Simulation summary

Q: What does HSE06+D3 give for the Pb_Sn defect in PtSnHfS6 (P3m1, #156) (1 out of 4)?
A: The lattice constant a is 3.601 Å, the lattice constant c is 17.33 Å, the mean distance from the doped site to its 6 nearest neighbours is 2.610 Å and the change in volume per atom is 0.296 %.

Q: What does r2SCAN meta-GGA give for Mg2Sc2Zr (I4/mmm)?
A: The lattice constant a is 3.266 Å, the lattice constant c is 22.04 Å, the density is 3.245 g/cm³, the mean distance to the nearest neighbour is 3.150 Å and the shortest distance between two atoms is 3.097 Å.

Task: estimate the r2SCAN meta-GGA result for the Co_Fe defect in AlFe2Si (P4/mmm, #123) (1 out of 16).
Answer: lattice constant a 2.777 Å, lattice constant c 5.579 Å, mean distance from the doped site to its 14 nearest neighbours 2.572 Å and change in volume per atom -0.102 %

Q: What does DFT (PBEsol) give for PtAu2 (P-3m1)?
A: The lattice constant a is 2.827 Å and the lattice constant c is 7.035 Å.

Q: What does r2SCAN meta-GGA give for Zn substituting for In (next to 4 P) in In4AlP4As (I-4m2) (12.5% Zn)?
A: The lattice constant a is 4.083 Å, the lattice constant c is 29.36 Å, the mean distance from the doped site to its 4 nearest neighbours is 2.393 Å and the change in volume per atom is -2.527 %.

Q: What does r2SCAN meta-GGA give for vanadium on the W site (site 1 of 5) in MoW5Ta (Fmm2, #42) (doped with 10% vanadium)?
A: The lattice constant a is 3.162 Å, the lattice constant b is 4.500 Å, the lattice constant c is 31.32 Å, the mean distance from the doped site to its 8 nearest neighbours is 2.715 Å and the change in volume per atom is -1.209 %.

Q: What does r2SCAN meta-GGA give for Mg substituting for Cu in CuBiSe2 (Pnma) (25% Mg)?
A: The lattice constant a is 6.580 Å, the lattice constant b is 4.104 Å, the lattice constant c is 15.27 Å, the mean distance from the doped site to its 4 nearest neighbours is 2.577 Å and the change in volume per atom is 2.577 %.

Q: What does HSE06 hybrid DFT give for V substituting for Ge in CaMnGe2O7 (C2) (1 in 6)?
A: The lattice constant a is 6.787 Å, the lattice constant b is 8.471 Å, the lattice constant c is 4.731 Å, the mean distance from the doped site to its 4 nearest neighbours is 1.698 Å and the change in volume per atom is 3.236 %.

Q: What does r2SCAN meta-GGA give for the Ga_Cu defect in ZnCu2SiSe4 (Pmn21, #31) (1 out of 8)?
A: The lattice constant a is 7.749 Å, the lattice constant b is 6.857 Å, the lattice constant c is 6.489 Å and the change in volume per atom is 1.980 %.

Q: What does HSE06 hybrid DFT give for the Ge_W defect in WBaO4 (C2/c, #15) (1 out of 4)?
A: The lattice constant a is 5.650 Å, the lattice constant c is 12.78 Å, the mean distance from the doped site to its 4 nearest neighbours is 1.767 Å and the change in volume per atom is 0.199 %.

Task: estimate the r2SCAN meta-GGA result for a 2D sheet of TeO3.
Answer: lattice constant a 5.171 Å and height between the outermost atoms 2.167 Å

Task: estimate the r2SCAN meta-GGA result for the Zn_Cd defect in GaCd2CuTe4 (I-42m, #121) (1 out of 8).
Answer: lattice constant a 6.243 Å, lattice constant c 12.61 Å, mean distance from the doped site to its 4 nearest neighbours 2.664 Å and change in volume per atom -1.320 %

Task: estimate the r2SCAN meta-GGA result for PdLa3 (Cmcm, #63).
Answer: lattice constant a 3.960 Å, lattice constant b 12.42 Å and lattice constant c 10.24 Å

Task: estimate the DFT (PBEsol) result for the Ga_Cd defect in CdYbNa2Sb2 (Pmc21, #26) (1 out of 4).
Answer: lattice constant a 4.640 Å, lattice constant b 9.107 Å, lattice constant c 7.528 Å, mean distance from the doped site to its 4 nearest neighbours 2.812 Å and change in volume per atom -0.825 %

Task: estimate the r2SCAN meta-GGA result for SnSi4C (P3m1, #156).
Answer: lattice constant a 3.749 Å and lattice constant c 9.241 Å

Q: What does r²SCAN+D3(BJ) give for NbMoS2Se2 (P-6m2)?
A: The lattice constant a is 3.319 Å and the lattice constant c is 12.52 Å.

Task: estimate the r2SCAN meta-GGA result for CaV2O5 (P21/m).
Answer: lattice constant a 4.929 Å, lattice constant b 3.571 Å and lattice constant c 11.31 Å

Q: What does DFT (PBEsol) give for Ni5Pd4Fe2Mn (P4/mmm, #123)?
A: The lattice constant a is 3.685 Å and the lattice constant c is 10.83 Å.

Q: What does r2SCAN meta-GGA give for the Ga_Sn defect in SnIn2Au4Sb (I4/mmm, #139) (1 out of 4)?
A: The lattice constant a is 5.637 Å, the lattice constant c is 11.44 Å, the mean distance from the doped site to its 6 nearest neighbours is 2.702 Å and the change in volume per atom is -1.139 %.

Task: estimate the HSE06 hybrid DFT result for Cs4Ag2PAs (Amm2).
Answer: lattice constant a 6.499 Å, lattice constant b 11.11 Å, lattice constant c 8.139 Å, density 4.823 g/cm³, mean distance to the nearest neighbour 3.107 Å and mean distance from Cs to its 15 nearest neighbours 4.013 Å

Task: estimate the r2SCAN meta-GGA result for the Au_Hg defect (site 2 of 2) in ordered Cd0.25Hg0.75Te (P-4m2, #115) (1 out of 12).
Answer: lattice constant a 4.609 Å, lattice constant c 13.19 Å, mean distance from the doped site to its 4 nearest neighbours 2.722 Å and change in volume per atom -1.211 %

Q: What does r2SCAN meta-GGA give for Ca5SbP2 (Fmmm, #69)?
A: The lattice constant a is 11.21 Å, the lattice constant b is 11.21 Å and the lattice constant c is 13.77 Å.

Task: estimate the HSE06 hybrid DFT result for the Se_Sb defect in SnCs2Sb2 (C2/c, #15) (1 out of 12).
Answer: lattice constant a 11.04 Å, lattice constant b 15.56 Å, lattice constant c 7.547 Å, mean distance from the doped site to its 2 nearest neighbours 2.941 Å and change in volume per atom -0.728 %

Q: What does r2SCAN meta-GGA give for N substituting for O (site 1 of 3) in SrRuP2O8 (C2/m) (3.12% N)?
A: The lattice constant a is 7.953 Å, the lattice constant b is 5.232 Å, the lattice constant c is 7.432 Å, the mean distance from the doped site to its nearest neighbour is 1.667 Å and the change in volume per atom is 0.200 %.